Simulation summary

r2SCAN+rVV10 run on chalcopyrite SnCdAs2 finished: −Re(ε)/Im(ε) at a wavelength of 1550 nm = 0.00, reflectivity R(λ = 1550 nm) = 35 %, daylight transmittance at a film thickness of 10 nm = 36 %, absolute reflectance anisotropy between polarizations at 1550 nm = 0 points
r2SCAN+rVV10 run on ZrTe2Se (space group P2_1/m) finished: −Re(ε)/Im(ε) at a wavelength of 1550 nm = 0.00, reflectivity R(λ = 1550 nm) = 38 %, absolute reflectance anisotropy between polarizations at 1550 nm = 20 points